DFT results

Crystal; System; Method; Shortest adsorbate–surface Hf–Co distance [Å]; Shortest adsorbate–surface F–Co distance [Å]; Maximum adsorption-induced Hf–F bond length change [Å]
HfF4 adsorbed on bare Co(0001); coverage 1.19 per nm², intact; r2SCAN+rVV10; 2.92; 2.09; 0.127